DFT-r2SCAN run on Bi2 Ca3 O6(010) surface (P2_1/c) finished: VBM depth below vacuum = 5.0 eV
r²SCAN+rVV10 run on Se1 Sn2 Te1 (Pmc2_1) finished: calculated band gap Eg = 0.7 eV
G₀W₀@r²SCAN, with spin-orbit coupling where it matters, at 300 K run on Mg1 Pt1 S3 (R-3) finished: n-type DOS effective mass md* at the G₀W₀ level = 3.45 mₑ
phonons at Γ and the response to a field (r²SCAN+rVV10) run on Sn4Te3Se (Pm), temperature: 900, bands: hse06, carriers: electrons, doping: 19 finished: total (electronic + ionic) dielectric constant passed to AMSET = 36.4, effective polar optical phonon energy ħω_po = 16 meV